First-principles data

substitutional Al impurity at a lattice site 3.7 Å beneath the (100) surface of Rh; BEEF-vdW on rescaled rev-vdW-DF2 geometries (remark: the same calculation in rev-vdW-DF2 missed its lab check on pure metals); formation energy of substitutional Al on the Rh site (referenced to the elemental solids): -1.69 eV
substitutional Br impurity at a lattice site 3.6 Å beneath the (100) surface of Cu; rev-vdW-DF2 (remark: this method missed its lab check on pure metals); Br_Cu defect formation energy with chemical potentials fixed by gas-phase HBr minus ½ H₂ for Br and the elemental solid for Cu: 2.17 eV; seg. energy (ref. like site at depth 5.4 Å, negative favors this site): 0.09 eV
substitutional Rh at the Ru site 1.3 Å below the Al-terminated RuAl(100) surface; RPBE on rescaled rev-vdW-DF2 geometries (remark: the same calculation in rev-vdW-DF2 missed its lab check on pure metals); formation energy of substitutional Rh on the Ru site (referenced to the elemental solids): -0.86 eV; seg. energy (ref. like site at depth 4.3 Å, negative favors this site): 0.16 eV
Al in place of one Si atom in the top plane of the Si-terminated NbSi2(10-12) surface; BEEF-vdW on rescaled rev-vdW-DF2 geometries (remark: the same calculation in rev-vdW-DF2 missed its lab check on pure metals); formation energy of substitutional Al on the Si site (referenced to the elemental solids): 0.62 eV; seg. energy (ref. like site at depth 4.1 Å, negative favors this site): 0.28 eV
Si-terminated C49-TiSi₂(021) with one Ti atom 4.5 Å below the surface replaced by Al, axes a < c < b; RPBE on rescaled rev-vdW-DF2 geometries (remark: the same calculation in rev-vdW-DF2 missed its lab check on pure metals; the real surface would probably be partly covered by its own adatoms; metastable, as a structure with a displaced host atom lies lower); formation energy of substitutional Al on the Ti site (referenced to the elemental solids): 3.30 eV
Hf in place of one Al atom 2.3 Å below the Al-terminated θ-CuAl2(001) surface; r²SCAN+rVV10 on rescaled rev-vdW-DF2 geometries (remark: the same calculation in rev-vdW-DF2 missed its lab check on pure metals); formation energy of substitutional Hf on the Al site (referenced to the elemental solids): -0.26 eV; seg. energy (ref. like site at depth 4.7 Å, negative favors this site): 0.14 eV
substitutional C atom in the top layer of Ir(100), C shifts off the site during geometry optimization; BEEF-vdW on rescaled rev-vdW-DF2 geometries (remark: the same calculation in rev-vdW-DF2 missed its lab check on pure metals; the real surface reconstructs, unlike this one); substitutional defect formation energy (μ_C from gaseous CH₄ minus 2 H₂, μ_Ir from bulk solid Ir): 1.75 eV; seg. energy (ref. like site at depth 3.8 Å, negative favors this site): -2.61 eV
substitutional Mn atom in the top layer of Ta(110); rev-vdW-DF2 (remark: this method missed its lab check on pure metals; a lower magnetic state may have been missed); substitutional incorporation energy of an isolated Mn atom, with the displaced Ta placed in solid Ta: -3.86 eV